Computed values

Formula & System & Theory & Remark & Work function shift ΔΦ on coating (vacuum-level step, excluding band bending) [eV] \\
\hline
clean MgO(100) surface & ordered monolayer of the amine C18H39N (R-NH2 → RNH2*, R = octadecyl), packing density 3.25 molecules/nm², 2 per supercell & optB88-vdW on rev-vdW-DF2 geometries & this kind of calculation missed its lab check; such changes were mostly too negative & -1.28 \\